Computed values

Y₈NiTe₄Se₃ (R-3m, no. 166)
functional: r²SCAN+rVV10
volume: 26.4 Å³/atom

Sr₂Ir₂Ge₂B (C2/m, no. 12)
functional: r2SCAN
volume: 21.0 Å³/atom